crystal, case, theory, remark, result
As42Se58 glass, -, r2SCAN+rVV10, a learned potential made the glass; this method failed its lab check; its conductivities tend to be low, κ_AF(300 K) 0.154 W/m-K; heat diffusivity at 300 K 0.113 mm²/s
amorphous Ti72Ta14Te14 oxide, -, r2SCAN+rVV10, a learned potential made the glass, material density 4.878 g/cm³; Young's modulus 112.256 GPa; ⟨CN_cation⟩ 5.399; average bond length 1.944 Å; ΔE_form -2.950 eV per atom
As6Se79Si15 glass, -, DFT (r2SCAN), a learned potential made the glass, static dielectric constant ε_0 7.138
O0.6667Zr0.3333 glass, "Sb_Zr, arithmetic mean over sites", hybrid DFT (HSE06), this method failed its lab check; a learned potential made the glass, donor level (0/+1) above E_v 3.84 eV; donor level (0/+1) below E_c 1.37 eV; acceptor level (-1/0) above E_v 2.61 eV; acceptor level (-1/0) below E_c 2.60 eV; transition level (-1/+1) above E_v 3.22 eV; transition level (-1/+1) below E_c 1.99 eV
non-crystalline Si38W62, -, DFT (r2SCAN), a learned potential made the glass; not converged, Seebeck coefficient α (T = 300 K) 2.7 μV/K
O0.5714Al0.2857Mg0.1429 glass, "Ti_Mg, arithmetic mean over sites", hybrid DFT (HSE06), this method failed its lab check; a learned potential made the glass, double donor level (+1/+2) above E_v 2.62 eV; double donor level (+1/+2) below E_c 2.56 eV; donor level (0/+1) above E_v 4.35 eV; donor level (0/+1) below E_c 0.82 eV
Zr0.6La0.4O1.8 glass, -, r2SCAN+rVV10, a learned potential made the glass, material density 5.76 g/cm³
"C–H glass (58 at.% C and 42 at.% H, mass density 2.461 g cm⁻³)", -, r2SCAN+rVV10, a learned potential made the glass; the glass is under strong stress; this method failed its lab check; its conductivities tend to be low, κ_AF(300 K) 1.56 W/m-K; heat diffusivity at 300 K 0.777 mm²/s
non-crystalline Fe84P16, -, DFT (r2SCAN), a learned potential made the glass, material density 7.20 g/cm³
amorphous SrTiO3, "interstitial Ag, mean over sites", DFT (r2SCAN), the same calculation in HSE06 failed its lab check; a learned potential made the glass, triple donor level (+2/+3) above E_v 0.33 eV; double donor level (+1/+2) above E_v 0.37 eV; donor level (0/+1) above E_v 3.22 eV; acceptor level (-1/0) above E_v 3.19 eV; transition level (+1/+3) above E_v 0.35 eV; transition level (-1/+1) above E_v 3.20 eV
O0.6364La0.1818Hf0.1818 glass, -, r2SCAN+rVV10, a learned potential made the glass, material density 7.74 g/cm³
Se0.6As0.2Sb0.2 glass, -, r2SCAN+rVV10, a learned potential made the glass; this method failed its lab check; its conductivities tend to be low, Allen-Feldman thermal conductivity at 600 K 0.162 W/m-K
amorphous Si63Al17Ca10Ge10 oxide, -, r2SCAN+rVV10, a learned potential made the glass; this method failed its lab check; its conductivities tend to be low, Allen-Feldman thermal conductivity at 600 K 0.987 W/m-K
Al0.68Si0.26Ti0.06O1.66 glass, -, a learned potential, -, mass density ρ_m 2.755 g/cm³; atomic density (N) 80.116 atoms/nm³; ⟨CN_cation⟩ 4.363
B40Mo34Si10W16 glass, -, DFT (r2SCAN), a learned potential made the glass; not converged, Seebeck coefficient α (T = 300 K) -1.0 μV/K
La0.47Hf0.3Al0.23O1.65 glass, -, r2SCAN+rVV10, a learned potential made the glass, harmonic c_V at 500 K 0.393 kJ/(kg K); harmonic c_V at 600 K 0.405 kJ/(kg K)
O0.6Zn0.2Sn0.2 glass, "N_O, site-averaged, E_F at the VBM, chemical potentials referenced to molecular N2 and O2", DFT (r2SCAN), the same calculation in HSE06 failed its lab check; a learned potential made the glass, defect formation energy (q = +1) 3.90 eV; defect formation energy (q = 0) 4.40 eV; defect formation energy (q = -1) 5.32 eV
Zn0.57Zr0.27W0.1Ga0.06O1.5 glass, -, DFT (r2SCAN), a learned potential made the glass, static dielectric constant ε_0 17.533
Si0.59Al0.31Ca0.1O1.745 glass, -, r2SCAN+rVV10, a learned potential made the glass, harmonic c_V at 500 K 0.966 kJ/(kg K); harmonic c_V at 600 K 1.03 kJ/(kg K)
amorphous Y50Zr50 oxide, -, r2SCAN+rVV10, a learned potential made the glass; this method failed its lab check; its conductivities tend to be low, Allen-Feldman thermal conductivity at 100 K 0.500 W/m-K; Allen-Feldman thermal conductivity at 150 K 0.698 W/m-K; Allen-Feldman thermal conductivity at 200 K 0.832 W/m-K; Allen-Feldman thermal conductivity at 250 K 0.923 W/m-K; Allen-Feldman thermal conductivity at 400 K 1.06 W/m-K; Allen-Feldman thermal conductivity at 500 K 1.10 W/m-K
amorphous Si50B22Y18Al10 oxide, -, r2SCAN+rVV10, a learned potential made the glass, harmonic c_V at 500 K 0.859 kJ/(kg K); harmonic c_V at 600 K 0.913 kJ/(kg K)
amorphous Si58Al30Zr12 oxide, -, r2SCAN+rVV10, a learned potential made the glass; this method failed its lab check; its conductivities tend to be low, Allen-Feldman thermal conductivity at 600 K 0.978 W/m-K
amorphous Zn53In47 oxide, -, r2SCAN+rVV10, a learned potential made the glass, harmonic c_V at 500 K 0.472 kJ/(kg K); harmonic c_V at 600 K 0.484 kJ/(kg K)
N0.55Si0.45 glass (mass density 3.076 g cm⁻³), -, r2SCAN+rVV10, a learned potential made the glass, average Born effective charge of N -2.59 e; average Born effective charge of Si 3.16 e
S23Si46Te31 glass, -, r2SCAN with HSE06's shift, a learned potential made the glass, RI at 1550 nm 2.786
Si0.73Al0.27O1.865 glass, -, hybrid DFT (HSE06), a learned potential made the glass, calculated electronic band gap taking tail states into account 6.035 eV
Ti0.69Nb0.19Hf0.12O2.095 glass, -, r2SCAN+rVV10, a learned potential made the glass, harmonic c_V at 500 K 0.642 kJ/(kg K); harmonic c_V at 600 K 0.667 kJ/(kg K)
non-crystalline B15Ni66P11Si8, -, DFT (r2SCAN), a learned potential made the glass, material density 7.47 g/cm³
amorphous Hf68Al20Zr12 oxynitride with 28% N, -, r2SCAN+rVV10, a learned potential made the glass; this method failed its lab check; its conductivities tend to be low, κ_AF(300 K) 0.828 W/m-K; heat diffusivity at 300 K 0.333 mm²/s
amorphous Zr47Al31Hf11Y11 oxynitride with 12% N, -, r2SCAN+rVV10, a learned potential made the glass, electronic dielectric constant 4.42; static dielectric constant ε_0 19.9
As38Ge27Se35 glass, -, r2SCAN with HSE06's shift, "a learned potential made the glass; this method failed a lab check: Tauc gap, between like materials", calculated E_g (Tauc) 1.139 eV
O0.4545Si0.3636N0.1818 glass, Nb_Si, hybrid DFT (HSE06), this method failed its lab check in oxides; a learned potential made the glass; HSE06 spreads holes too much in silica, standard deviation of the (+1/0) charge transition level above the VBM across sites 0.44 eV; standard deviation of the (0/-1) charge transition level above the VBM across sites 0.77 eV